With harmonic transition-state theory on optB88-vdW//rev-vdW-DF2, we obtain for the reaction Rh(MeCp)(chd)* → Rh(chd)* + (MeCp)* on Rh(211) precovered with 7.9 O per nm² (1.78 nm² cell, chd: 1,3-cyclohexadiene) (remark: the same calculation in rev-vdW-DF2 missed its lab check on clean surfaces' barriers; the layer rearranges into a higher form than its reference, and a lower one may exist; may be too fast, as any rise to the separated fragments isn't counted) a log10(sr) at 300 °C, with sr the reactive sticking coefficient without blocking by the layer of 0.0. With harmonic transition-state theory on RPBE//rev-vdW-DF2, we obtain for Ru(acac)2(CO)2* → Ru(acac)(CO)2* + acac* (acac = acetylacetonate) on Ru(0001) with a preadsorbed Zn layer of 15.7 per nm² (1.59 nm² cell, acac: acetylacetonate) (remark: DFT didn't follow the whole path; may be too fast, as any rise to the separated fragments isn't counted) a log10 of the probability of reaction per surface impingement from the gas at 300 °C of -25.3. Calculations on the elementary step AlI3* → AlI2* + I* on CoAl(110) (Al/Co termination, CH2CHCH2 precoverage 3.3 nm⁻²) (0.91 nm² surface supercell) with harmonic transition-state theory on RPBE//rev-vdW-DF2 (remark: the barrier may be too high, as the path starts above the reactants' lowest state; the saddle has no imaginary mode on a rigid slab; may be too fast, as any rise to the separated fragments isn't counted) yield a log10(sr) at 300 °C, with sr the reactive sticking coefficient without blocking by the layer of -20.8. Calculations on the reaction Mo(CH2CHCH2)Cp(CO)2* → Mo(cyclo[CCHCHCHCH])(CH2CHCH2)(CO)2* + H* on Mo(321) precovered with 10.8 O per nm² (1.67 nm² surface supercell) with harmonic transition-state theory on optB88-vdW//rev-vdW-DF2 (remark: the same calculation in rev-vdW-DF2 missed its lab check on clean surfaces' barriers; the barrier may be far too high, as the path may not begin at the reactant's lowest pose; any barrier to entering the layer is left out; may be too fast, as any rise to the separated fragments isn't counted) yield a log10(sr) at 300 °C, with sr the reactive sticking coefficient without blocking by the layer of -7.1.